DFT results

Crystal & Symmetry & System & Functional & Remark & Result \\
\hline
InAuHf & I4/mmm & - & DFT-PBEsol & - & N(E) within ~0.2 eV of EF 0.293 states/eV per atom; arithmetic mean of the Voigt and Reuss shear moduli 37.48 GPa; polycrystalline Young's modulus (Hill) 100.2 GPa; elastic modulus C11 139.2 GPa; elastic modulus C12 72.05 GPa; elastic modulus C13 85.05 GPa \\
NiYMg₂ & Cmcm & - & r2SCAN+rVV10 & - & N(E) within ~0.2 eV of EF 0.576 states/eV per atom \\
Al₄Nb₂La (100) & I4/mmm & film 14.0 angstroms in thickness & r2SCAN+SOC & - & N(E) within ~0.2 eV of EF 0.655 states/eV per atom \\
SnNiRhLaSb & P4/nmm & - & r2SCAN+rVV10 & doubtful & N(E) within ~0.2 eV of EF 0.619 states/eV per atom \\